DFT results

AlN (aluminum nitride), boron–hydrogen defect pair (B_Al–H_i), lowest-energy configuration for each charge state; r2SCAN meta-GGA (remark: not checked against measurements); relaxation volume (charge +1, Fermi level at the valence band top) -3.0 Å³; relaxation volume (charge +1, Fermi level at the conduction band bottom) 3.7 Å³; slope of the formation energy with tensile biaxial strain in the (001) plane (charge +1, Fermi level at the valence band top) 117 meV/%; slope of the formation energy with tensile strain under uniaxial stress along [100] (charge +1, Fermi level at the valence band top, minimum over orientations) 1 meV/%; slope of the formation energy with tensile strain under uniaxial stress along [100] (charge +1, Fermi level at the valence band top, maximum over orientations) 124 meV/%
Si (silicon), boron–nickel defect pair (B_Si–Ni_i), lowest-energy configuration for each charge state; DD-r2SCAN; relaxation volume (charge -1, Fermi level at the valence band top) -14.8 Å³; relaxation volume (charge -1, Fermi level at the conduction band bottom) -12.0 Å³; slope of the formation energy with tensile biaxial strain in the (001) plane (charge -1, Fermi level at the valence band top) 115 meV/%; slope of the formation energy with tensile strain under uniaxial stress along [110] (charge -1, Fermi level at the valence band top, minimum over orientations) 51 meV/%; slope of the formation energy with tensile strain under uniaxial stress along [110] (charge -1, Fermi level at the valence band top, maximum over orientations) 57 meV/%
rutile GeO2 [P42/mnm], As on Ge's site next to a vacancy of O, in its lowest form at each charge; r2SCAN meta-GGA (remark: not checked against measurements); relaxation volume (charge -1, Fermi level at the valence band top) 7.0 Å³; relaxation volume (charge -1, Fermi level at the conduction band bottom) -1.3 Å³; slope of the formation energy with tensile biaxial strain in the (001) plane (charge -1, Fermi level at the valence band top) -141 meV/%; slope of the formation energy with tensile strain under uniaxial stress along [100] (charge -1, Fermi level at the valence band top) -37 meV/%
4H-silicon carbide [P63mc, No. 186], fluorine–vacancy defect pair (F_C–V_C), lowest-energy configuration for each charge state; r2SCAN meta-GGA (remark: not checked against measurements); relaxation volume (charge -1, Fermi level at the valence band top) 4.3 Å³; relaxation volume (charge -1, Fermi level at the conduction band bottom) 4.0 Å³; slope of the formation energy with tensile biaxial strain in the (001) plane (charge -1, Fermi level at the valence band top) -75 meV/%; slope of the formation energy with tensile strain under uniaxial stress along [100] (charge -1, Fermi level at the valence band top, minimum over orientations) -107 meV/%; slope of the formation energy with tensile strain under uniaxial stress along [100] (charge -1, Fermi level at the valence band top, maximum over orientations) 17 meV/%
Fe (iron) [Im-3m, No. 229], interstitial hydrogen atom (H_i), ferromagnetic state, most favorable site, H–Fe coordination number 4; RPBE (remark: rough, from a coarse k-mesh); relaxation volume 4.1 Å³
C11b molybdenum disilicide, substitutional beryllium impurity at the molybdenum site (Be_Mo); RPBE (remark: not checked against measurements); relaxation volume -0.8 Å³; slope of the formation energy with tensile biaxial strain in the (001) plane -28 meV/%; slope of the formation energy with tensile strain under uniaxial stress along [100] -11 meV/%
monoclinic hafnia [P21/c, No. 14], silicon–copper defect pair (Si_Hf–Cu_i), lowest-energy configuration for each charge state; r2SCAN meta-GGA (remark: not checked against measurements); relaxation volume (charge +1, Fermi level at the valence band top) -1.0 Å³; relaxation volume (charge +1, Fermi level at the conduction band bottom) -0.1 Å³; slope of the formation energy with tensile biaxial strain in the (001) plane (charge +1, Fermi level at the valence band top) 165 meV/%; slope of the formation energy with tensile strain under uniaxial stress along [100] (charge +1, Fermi level at the valence band top) 78 meV/%
α-quartz silica [P3221, No. 154], interstitial aluminum atom (Al_i), lowest-energy structure on the migration pathway; r2SCAN meta-GGA (remark: a rival form or path lies close; not checked against measurements); relaxation volume (charge +3, Fermi level at the valence band top) -4.7 Å³; relaxation volume (charge +3, Fermi level at the conduction band bottom) 40.0 Å³
monoclinic gallium(III) oxide, substitutional manganese impurity at the gallium site (Mn_Ga), lowest-energy configuration for each charge state; r2SCAN meta-GGA (remark: not checked against measurements); relaxation volume (charge -1, Fermi level at the valence band top) 7.0 Å³; relaxation volume (charge -1, Fermi level at the conduction band bottom) -0.2 Å³
MgO (magnesium oxide), substitutional chromium impurity at the magnesium site (Cr_Mg), lowest-energy configuration for each charge state; DD-r2SCAN (remark: not checked against measurements); relaxation volume (charge +2, Fermi level at the valence band top) 0.7 Å³; relaxation volume (charge +2, Fermi level at the conduction band bottom) 21.4 Å³
C (carbon) [Fd-3m, No. 227], arsenic–boron defect pair (As_C–B_C), lowest-energy configuration for each charge state; DD-r2SCAN; relaxation volume (charge 0) 12.3 Å³; slope of the formation energy with tensile biaxial strain in the (001) plane (charge 0) -645 meV/%; slope of the formation energy with tensile strain under uniaxial stress along [110] (charge 0, minimum over orientations) -320 meV/%; slope of the formation energy with tensile strain under uniaxial stress along [110] (charge 0, maximum over orientations) -318 meV/%
GaP (gallium phosphide), nitrogen–hydrogen defect pair (N_P–H_i), lowest-energy configuration for each charge state; r2SCAN meta-GGA (remark: not checked against measurements); relaxation volume (charge -1, Fermi level at the valence band top) -18.5 Å³; relaxation volume (charge -1, Fermi level at the conduction band bottom) -15.5 Å³; slope of the formation energy with tensile biaxial strain in the (001) plane (charge -1, Fermi level at the valence band top, minimum over orientations) 112 meV/%; slope of the formation energy with tensile biaxial strain in the (001) plane (charge -1, Fermi level at the valence band top, maximum over orientations) 125 meV/%; slope of the formation energy with tensile strain under uniaxial stress along [110] (charge -1, Fermi level at the valence band top, minimum over orientations) 51 meV/%; slope of the formation energy with tensile strain under uniaxial stress along [110] (charge -1, Fermi level at the valence band top, maximum over orientations) 71 meV/%